DFT results

When a substitutional Ta impurity (site 1 of 2) in monoclinic titanium (space group C2/m) (substituted fraction x = 1/36) is calculated with PET-MAD-S 1.6 (machine-learned potential), the substitution energy is 0.18 eV.
We ran PET-OMat-S (machine-learned potential) on Mo substituting for Sn in L12 Pd3Sn (space group Pm-3m) (1 in 8) and found that its substitution energy is 2.08 eV.
We ran vdW-DF2 on a neutral Nb-on-Ta antisite (next to 8 Ta) in TiTa5Nb2 (space group I4/mmm) (32-atom cell, from the pure elements) (remark: doubtful: it includes the strain energy of another functional's geometry) and found that its formation energy is -0.05 eV.
When the (100) surface of BaAg4Sb2 (space group P42/mnm) (8.5 Å film) is calculated with DFT-HSE06 (remark: doubtful: it includes the strain energy of another functional's geometry), the E$_{surf}$ is 0.53 J/m^2.
When a Cd-on-Zn substitution in tetragonal SrPt$_{2}$ZnIn (space group I$\bar{4}$m2) (substituted fraction x = 1/5) is calculated with DFT-HSE06, the substitution energy is 0.20 eV.
When Si substituting for Ga in In3GaP2Sb2 (space group R3m) (1 in 4) is calculated with r²SCAN+SOC, the density of states N(E) averaged over approximately E$_{F}$ ± 0.4 eV is 0.148 states/eV per atom.
We ran DFT-HSE06 on Au substituting for In in L12 Pt3In (space group Pm-3m) (1 in 8) and found that its density of states N(E) averaged over approximately E$_{F}$ ± 0.4 eV is 0.621 states/eV per atom.
When tetragonal SrPdRuGe$_{2}$ (space group I$\bar{4}$m2) is calculated with rMS-RPBEl, the density of states N(E) averaged over approximately E$_{F}$ ± 0.2 eV is 0.311 states/eV per atom.
When a neutral O interstitial in Sr2FeAs2O6 (space group C2/m) (33-atom cell) is calculated with DFT-PBEsol, the total magnetic moment per cell is 12 Bohr magnetons and the maximum local spin moment is 3.432 Bohr magnetons.
When trigonal Co$_{2}$In$_{3}$ (space group P$\bar{3}$m1) is calculated with DFT-r2SCAN, the lattice parameter a is 4.400 Å, the lattice constant c is 5.325 Å, the crystallographic density D$_{x}$ is 8.598 g cm⁻³, the mean NN distance is 2.636 Å and the shortest nearest-neighbor distance is 2.632 Å.
We ran PET-OMat-S (machine-learned potential) on a neutral Co-site vacancy in hexagonal ZrCoC (space group P$\bar{6}$2m) (supercell size: 27 atoms, reference: pure elements) and found that its formation energy is 0.26 eV.
When orthorhombic NbVMo$_{3}$ (space group Cmcm) is calculated with DFT-r2SCAN, the lattice parameter a is 4.441 Å, the cell parameter along the b axis is 15.72 Å, the lattice constant c is 4.442 Å, the crystallographic density D$_{x}$ is 9.243 g cm⁻³, the mean NN distance is 2.698 Å and the shortest nearest-neighbor distance is 2.682 Å.
We ran rMS-RPBEl on 6R-tantalum(IV) selenide and found that its density of states N(E) averaged over approximately E$_{F}$ ± 0.4 eV is 0.541 states/eV per atom.
When tetragonal Ti$_{3}$Fe$_{2}$Pd(110) surface (space group P4/mmm) (6.1-Å-thick slab) is calculated with MACE-MPA-0 (machine-learned potential), the E$_{surf}$ is 2.08 J/m^2.
When Rb2KRhCl6 (space group P-3m1) is calculated with DFT-PBEsol, the average volume per atom is 32.0 Å³ per atom.
When Ge4SeTeS2 (space group No. 6) is calculated with HLE16 (remark: doubtful), the strong optical absorption onset E$_{onset}$ at 10 μm⁻¹ is 0.886 eV, the R(589 nm) is 58.38 %, the refractive index n (λ = 589 nm) is 4.130 and the Im(ñ) at 589 nm is 3.657.